First-principles data

r2SCAN run on monoclinic Ga2O3, interstitial Li atom (Li_{i}), at the global minimum of its migration energy profile (remark: not checked against measurements) finished: lowest principal value of the elastic dipole (positive if it expands the crystal) (charge +1, Fermi level at the valence band top) = 1.3 eV, middle principal value of the elastic dipole (positive if it expands the crystal) (charge +1, Fermi level at the valence band top) = 5.0 eV, highest principal value of the elastic dipole (positive if it expands the crystal) (charge +1, Fermi level at the valence band top) = 11.0 eV
transition-state theory on r²SCAN+rVV10 run on amorphous Al2O3 film surface with an areal OH density of 7.2/nm², reaction OH* + Hacac → acac* + H2O (Hacac = acetylacetone (enol)), supercell area 1.11 nm², p_gas = 10 Pa (remark: not checked against measurements; one patch of a glass that a learned potential made; other bonds change too; the slab has a lower form) finished: Arrhenius activation energy of desorption of the gaseous product (250 °C) = 0.79 eV, log10 of the prefactor of desorption of the gaseous product in s⁻¹ (250 °C) = 16.5, log10 of the rate constant of desorption of the gaseous product in s⁻¹ (250 °C) = 8.9
HSE06 on r²SCAN geometries run on reduced-density amorphous InGaZnO4 (ρ = 5.53 g cm⁻³), Ga atom (bonded to 5 O; 3.34 Å from the defect) at an O vacancy holding two H (charge 0; as two H on metals; the missing O was bonded to 1 In and 2 Ga; nearest metals Ga at 1.6 Å, In at 2.2 Å, Ga at 2.5 Å, Zn at 2.9 Å and Ga at 3.6 Å) (remark: such values missed their lab check; a learned potential made the glass) finished: quadrupole coupling C_Q of ⁷¹Ga = 20.8 MHz
r²SCAN+rVV10//rev-vdW-DF2 run on AlF2I adsorbate on Al3Ta(110), Al-terminated (remark: the same calculation in rev-vdW-DF2 missed its lab check on binding energies) finished: harmonic free energy of adsorption at 10 Pa (200 °C) = -1.41 eV, harmonic free energy of adsorption at 10 Pa (300 °C) = -1.13 eV, harmonic free energy of adsorption at 10 Pa (400 °C) = -0.86 eV
rev-vdW-DF2 run on one oxygen atom replacing a host atom in the outermost atomic plane of the stepped (211) face of iridium, off-site relaxation of O (remark: this method missed its lab check on pure metals) finished: substitution energy (O taken from gaseous H2O minus H2, Ir returned to solid Ir) = 0.53 eV, segregation energy (from the like site 4.6 Å deep, negative if this site is favored) = -3.62 eV
PBEsol on r²SCAN geometries run on cubic Pt (Fm-3m), coherent (111) twin boundary, εzz = −3% (z ∥ plane normal), enthalpy at the corresponding fixed σzz (remark: not checked against measurements) finished: fault energy = 197 mJ/m²
HSE06 on r²SCAN+rVV10 geometries run on wurtzite Al0.75Sc0.25N with Zn on 6.25% of the cation sites and compensating vacancies on 2.08% of the N sites, stress-free, one quasi-random Al33Sc12Zn3N47 cell, uniform polarization reversal through the layered hexagonal structure finished: calculated band gap (at the transition state) = 1.64 eV
transition-state theory on HSE06-D3(BJ)//r²SCAN+rVV10 run on methylated a-SiO2 (SiOCH model) with 2.8 Si-CH3 and 1.4 OH per nm², AlCl3 adsorbed on a full inhibitor layer of (dimethylamino)trimethylsilane (bound by SiMe3(NMe2) + H* → SiC3H9* + C2H7N; 0.7 per nm²), 1.45 nm² supercell (remark: not checked against measurements; one patch of a glass that a learned potential made; the slab may have a lower form; with estimated vibrations) finished: Arrhenius activation energy of molecular desorption (250 °C) = 1.18 eV, log10 of the rate constant of molecular desorption in s⁻¹ (150 °C) = 3.9, log10 of the rate constant of molecular desorption in s⁻¹ (250 °C) = 6.6, log10 of the rate constant of molecular desorption in s⁻¹ (350 °C) = 8.4
rev-vdW-DF2 run on Al(CH3CH(CH2)CH3)2(acac) adsorbed on Al-terminated θ-CuAl2(001), acac: acetylacetonate (remark: this method missed its lab check on binding energies) finished: harmonic free energy of adsorption at 10 Pa (200 °C) = -0.39 eV, harmonic free energy of adsorption at 10 Pa (300 °C) = -0.04 eV, harmonic free energy of adsorption at 10 Pa (400 °C) = 0.31 eV
r²SCAN+rVV10 run on wurtzite-type Ga0.75Sc0.25N with yttrium substituted on 8.33% of the cation sites, fully relaxed, single Ga32Sc12Y4N48 SQS finished: effective coordination number of N = 3.8, mean bond length of N = 1.998 Å
r2SCAN run on an extra Zr atom in amorphous Ti42C17N41, relaxed from the largest voids, mean over sites (remark: not checked against measurements; a learned potential made the glass) finished: solution energy (against bulk Zr) = -1.98 eV
r²SCAN+rVV10 run on t-Hf0.5Zr0.5O2:Al (P42/nmc) with 6.25% Al on the cation sublattice and 1.56% charge-compensating V_O on the O sublattice, εxx = εyy = -2% referred to the polar phase's (111) plane, this phase's own lowest-energy orientation, one SQS realization, Hf15Zr15Al2O63 (remark: this method missed its lab check; the tetragonal cell is distorted, and is tetragonal only on average) finished: mean static permittivity (at fixed strain) = 30.2, static permittivity normal to the film (at fixed strain, with its fourfold axis at about 55° to the film's normal) = 25.2, lowest principal static permittivity (at fixed strain) = 18.8, middle principal static permittivity (at fixed strain) = 27.7, highest principal static permittivity (at fixed strain) = 44.2